Calculated properties

With RPBE, we obtain for H₂S on clean Mo(110) (coverage 0.89 per nm², reacted: split into S (on Mo) and 2 × H (on Mo), 2 S-H bonds opened) (remark: the same calculation in r2SCAN+rVV10 missed its lab check; other products may be lower) an energy of reactive adsorption from the gas phase, negative for exothermic adsorption of -3.80 eV.
Calculations on OH adsorbed on α-cristobalite SiO2(101) with 2.4 OSiMe3 and 2.4 OH per nm² (coverage 0.61 per nm², reacted: OH2 (with H from the surface, unbound)) with r2SCAN+rVV10 (remark: not checked against measurements; one of several forms of this termination; other products may be lower) yield an energy of reactive adsorption from the gas phase, negative for exothermic adsorption of -1.54 eV.
With ωB97M-V//r2SCAN+rVV10, we obtain for NH₃/Cl-covered GaN(0001), 3 Cl per 4 top Ga (coverage 0.95 per nm², reacted: its N on 1 Ga, Cl came loose from the slab, and in the surface 4 Ga-Cl bonds opened and 1 Ga-Cl bond formed) (remark: not checked against measurements; the slab has an unscreened polarization field; other products may be lower) an energy of reactive adsorption from the gas phase, negative for exothermic adsorption of -1.54 eV.
With vdW-DF2, we obtain for SiH₂ on clean RuAl(110) (coverage 1.00 per nm², reacted: split into SiH (on Ru) and H (on Ru), 1 Si-H bond opened) (remark: the same calculation in r2SCAN+rVV10 missed its lab check; other products may be lower) an energy of reactive adsorption from the gas phase, negative for exothermic adsorption of -3.42 eV.
Calculations on Ta(NtBu)(NEt2)3 adsorbed on Si(100)-(2×1), with one OH and one H on each dimer, and every OH on the same side of the row (coverage 0.42 per nm², reacted: TaC16H40N4 (with H from the surface, on O)) with HSE06-D3//r2SCAN+rVV10 (remark: not checked against measurements; other products may be lower) yield an energy of reactive adsorption from the gas phase, negative for exothermic adsorption of -2.04 eV.
With RPBE-D3//r2SCAN+rVV10, we obtain for SF4 adsorbed on Si0.5Ge0.5(100)-(2×1), with one H on each dimer atom (coverage 0.82 per nm², reacted: split into SF3 (on Ge) and F (on Si), 1 S-F bond opened) (remark: not checked against measurements; one random arrangement of the alloy; other products may be lower) an energy of reactive adsorption from the gas phase, negative for exothermic adsorption of -1.74 eV.
Calculations on GaMe3 adsorbed on bare α-Al2O3(0001) (coverage 0.73 per nm², reacted: split into GaCH3 (on O) and 2 × CH3 (on Al), 2 Ga-C bonds opened) with RPBE-D3//r2SCAN+rVV10 (remark: not checked against measurements; other products may be lower) yield an energy of reactive adsorption from the gas phase, negative for exothermic adsorption of -2.62 eV.
Calculations on H₂S adsorbed at the bare (1̄11) face of monoclinic HfO₂ (coverage 0.76 per nm², reacted: split into SH (on Hf) and H (on O), 1 S-H bond opened) with rev-vdW-DF2//r2SCAN+rVV10 (remark: not checked against measurements; other products may be lower) yield an energy of reactive adsorption from the gas phase, negative for exothermic adsorption of -1.35 eV.
Calculations on GaCl₃ on clean Ru(0001) (coverage 0.99 per nm², reacted: split into GaCl (on Ru) and 2 × Cl (on Ru), 2 Ga-Cl bonds opened) with r2SCAN+rVV10 (remark: this method missed its lab check; counts from the monomer, though the vapour can be largely dimers; other products may be lower) yield an energy of reactive adsorption from the gas phase, negative for exothermic adsorption of -4.46 eV.
Calculations on HF on hydroxylated wurtzite ZnO (101̄0) with 3.0 on-top OH, 3.0 bridging OH and 3.0 co-adsorbed H₂O molecules per nm² (coverage 0.75 per nm², reacted: split into F (unbound) and H (on O), 1 F-H bond opened) with r2SCAN+rVV10 (remark: not checked against measurements; other products may be lower) yield an energy of reactive adsorption from the gas phase, negative for exothermic adsorption of -0.97 eV.
With r2SCAN+rVV10, we obtain for ZrCp(NMe2)3 adsorbed on β-Si3N4(0001) with 6.0 OH and 6.0 NH per nm² (coverage 0.67 per nm², reacted: ZrC11H24N3 (with H from the surface, on O)) (remark: not checked against measurements; the surface is metastable, as it has a lower form; other products may be lower) an energy of reactive adsorption from the gas phase, negative for exothermic adsorption of -1.59 eV.
Calculations on SiMeCl3 adsorbed on hydroxylated monoclinic ZrO2(-111), with 4.5 bridging OH per nm² (coverage 0.75 per nm², reacted: split into SiCH3Cl2 (on O and Zr) and Cl (on Zr), 1 Si-Cl bond opened) with ωB97M-V//r2SCAN+rVV10 (remark: not checked against measurements; other products may be lower) yield an energy of reactive adsorption from the gas phase, negative for exothermic adsorption of -2.57 eV.
Calculations on AlMe3 adsorbed on Ge(100)-(2×1), with one OH and one H on each dimer, and every OH on the same side of the row (coverage 0.78 per nm², reacted: split into AlC2H7O (with OH from the surface, on O) and CH3 (on Ge), 1 Al-C bond opened) with rev-vdW-DF2//r2SCAN+rVV10 (remark: not checked against measurements; counts from the monomer, though the vapour can be largely dimers; other products may be lower) yield an energy of reactive adsorption from the gas phase, negative for exothermic adsorption of -2.45 eV.
Calculations on BF₃ on bare tetragonal rutile TiO₂(110) (coverage 0.87 per nm², reacted: split into BF2 (on O) and F (on Ti), 1 B-F bond opened) with r2SCAN+rVV10 (remark: not checked against measurements; depends on the slab's thickness; other products may be lower) yield an energy of reactive adsorption from the gas phase, negative for exothermic adsorption of -1.54 eV.
Calculations on XeF2 adsorbed on bare TiN(111), ending in Ti (coverage 1.08 per nm², reacted: split into Xe (on Ti) and 2 × F (on Ti), 2 Xe-F bonds opened) with vdW-DF2 (remark: the same calculation in r2SCAN+rVV10 missed its lab check) yield an energy of reactive adsorption from the gas phase, negative for exothermic adsorption of -9.73 eV.
With r2SCAN+rVV10, we obtain for the SiCl₄ adsorbate on a bare (001)-oriented slab of β-Mo₂N-structured tetragonal W₂N (coverage 0.68 per nm², reacted: split into Si (on W) and 4 × Cl (on W), 4 Si-Cl bonds opened) (remark: this method missed its lab check; the surface is metastable, as it has a lower form; other products may be lower) an energy of reactive adsorption from the gas phase, negative for exothermic adsorption of -6.57 eV.
Calculations on Ru(EtCp)2 adsorbed on bare θ-TaN(0001), ending in Ta (coverage 1.12 per nm², reacted: split into RuC14H17 (on Ta) and H (on Ta), 1 Ru-C, 1 C-C and 1 C-H bonds opened and 1 Ru-C bond formed) with r2SCAN+rVV10 (remark: this method missed its lab check; the surface is metastable, as it has a lower form; other products may be lower) yield an energy of reactive adsorption from the gas phase, negative for exothermic adsorption of -5.20 eV.
Calculations on SiMe3Cl adsorbed on fluorinated bixbyite In2O3(111), with 3.4 bridging F per nm² (coverage 0.56 per nm², reacted: split into SiC3H9F (with F from the surface, unbound) and Cl (on In), 1 Si-Cl bond opened) with r2SCAN+rVV10 (remark: not checked against measurements; other products may be lower) yield an energy of reactive adsorption from the gas phase, negative for exothermic adsorption of -1.99 eV.
Calculations on Ta(NMe2)5 adsorbed on bare amorphous InGaZnO4 (coverage 0.86 per nm², reacted: split into TaC8H24N4 (on Ga and O) and C2H6N (on Ga), 1 Ta-N bond opened) with ωB97M-V//r2SCAN+rVV10 (remark: not checked against measurements; one small patch, and a learned potential made the glass; other products may be lower) yield an energy of reactive adsorption from the gas phase, negative for exothermic adsorption of -3.95 eV.
With vdW-DF2, we obtain for In(CH3)3 adsorbate on the bare Pd(111) surface (coverage 0.95 per nm², reacted: split into InCH3 (on Pd) and 2 × CH3 (on Pd), 2 In-C bonds opened) (remark: the same calculation in r2SCAN+rVV10 missed its lab check) an energy of reactive adsorption from the gas phase, negative for exothermic adsorption of -2.47 eV.
With RPBE, we obtain for F₂ on Ir(111) bearing a (2×2) quarter layer of O at fcc sites (coverage 0.98 per nm², reacted: split into 2 × F (on Ir), 1 F-F bond opened) (remark: not checked against measurements) an energy of reactive adsorption from the gas phase, negative for exothermic adsorption of -4.57 eV.
With RPBE, we obtain for SiH₃Cl on clean W(110) (coverage 0.88 per nm², reacted: split into SiH3 (on W) and Cl (on W), 1 Si-Cl bond opened) (remark: the same calculation in r2SCAN+rVV10 missed its lab check; other products may be lower) an energy of reactive adsorption from the gas phase, negative for exothermic adsorption of -2.55 eV.